The (010) surface plane of Ta2SrO6 in Pbcn, No. 60 was studied in r²SCAN, where its surface energy equals 1.0 J/m².
Ga2SiS in I-42d was studied in HSE06 with spin-orbit coupling where it matters, over all directions, where its electron effective mass m* equals 0.53 m_e.
Within r²SCAN, the (110) surface plane of Ta3Ti5Sr3LiO21 in Cmc21, No. 36 is found to have a surface energy of 1.2 J/m².
Al2Se3 in Cc, No. 9 was studied in strained cells' levels (r2SCAN, without spin-orbit coupling), where its deformation potential constant for holes equals 1.3 eV.
Zn4MgS5 in I-4, No. 82 was studied in HSE06, where its computed band gap equals 3.6 eV.
InBiSe3 in R3m, No. 160 was studied in HSE06 with spin-orbit coupling where it matters, at 300 K, where its density of states effective mass of holes calculated with the HSE06 hybrid functional equals 0.66 m_e.
Within r2SCAN+U, FeMgCa3NaSi4O14 in P1, No. 1 is found to have a computed direct gap Eg^dir of 3.45 eV.
Al4Fe3Mn2 in I4/mmm, No. 139 was studied in r2SCAN, at 300 K with vibrations, where its r2SCAN volume at 300 K including vibrational effects equals 13.15 Å³ per atom.
Ta3SiN in Cmcm, No. 63 was studied in r²SCAN, where its cell volume per atom equals 14 Å³ per atom.
ScCu2Se3 in C2/m, No. 12 was studied in r²SCAN, where its B0 equals 47 GPa.
matlockite-type BaBrF in P4/nmm was studied in HSE06, where its phonon thermal conductivity along a at 300 K from the BTE with HSE06 force constants equals 1.97 W/mK, its BTE-calculated LTC along the b axis at 300 K using HSE06 equals 1.97 W/mK, its lattice thermal conductivity along the c axis at 300 K (BTE, HSE06) equals 1.23 W/mK, its thermal-conductivity-weighted median phonon mean free path at 300 K from HSE06 BTE calculations equals 8.9 nm, its Tr(κL)/3 of the isotope-pure crystal at 300 K from the phonon Boltzmann equation with HSE06 equals 1.73 W/mK and its τ_4ph⁻¹/τ_tot⁻¹ for heat-carrying phonons at T = 300 K (HSE06, Boltzmann equation) equals 15.9 %.
Within r2SCAN+rVV10, Tm2C2Te in C2/c is found to have a shear modulus of 44 GPa and an elastic modulus of 113 GPa.
Within r²SCAN, LiBa3Os2O9 in P63/mmc is found to have a max. atomic moment of 0.63 Bohr magnetons, a μ0M of 0.17 T, a modulus of the electron spin polarization P(EF) of 100 % and a FM stabilisation energy against the most favourable competing order of 5 meV per magnetic atom.
SnSr2 in Pnma, No. 62 was studied in an independent-particle absorption spectrum (r2SCAN, shifted to HSE06's gap), where its computed absorption onset relative to the band gap equals 0.56 eV, its birefringence (λ = 589 nm) equals 0.790 and its index of refraction n for 589 nm light equals 3.77.
Zr2PbCaO6 in P1, No. 1 was studied in r²SCAN, where its D_calc equals 6.32 g/cc, its formation energy ΔEcp relative to the most competing phases equals 40 meV/atom and its atomization energy per atom equals 6.46 eV/atom.
Within r²SCAN, Cu2FeGeS4 in I-42m is found to have a formation energy of -0.5 eV/atom.
Within r²SCAN, Ti3La4O12 in R-3, No. 148 is found to have an εs of 58.
Within r²SCAN, InCd2LiSe4 in Pmn21, No. 31 (temperature: 300, carriers: holes, doping: 19) is found to have a best-to-worst-axis S²σ ratio at 300 K from AMSET, at the hole concentration that maximises the best-axis S²σ of 1.1, a maximum p-type thermoelectric figure of merit at 300 K (assumed κL) of 0.30, a deformation potential constant for holes of 1.3 eV, an optical dielectric constant (AMSET input) of 5.7 and a static dielectric constant εs (AMSET input) of 8.9.
AlCdON in Pca21, No. 29 was studied in HSE06, where its computed direct gap Eg^dir equals 2.46 eV, its D_calc equals 5.54 g/cc and its formation energy ΔEcp relative to the most competing phases equals 247 meV/atom.
The (001) surface plane of CdSb2S4 in C2/m, No. 12 was studied in r²SCAN, where its surface energy equals 0.1 J/m².
Within r²SCAN, Mg2SrN2 in P-3m1, No. 164 is found to have a largest eigenvalue of κ_lat (r2SCAN, phonon BTE, T = 300 K) of 12.05 W/mK.
The (10-1) surface plane of two-layer pseudowollastonite (CaSiO3) was studied in r²SCAN, where its surface energy equals 0.8 J/m².
Ga2Pd in Fm-3m, No. 225 was studied in r²SCAN, where its formation energy equals -0.4 eV/atom.
Within HSE06, SnSi7 in P-43m, No. 215 is found to have a computed direct gap Eg^dir of 0.71 eV.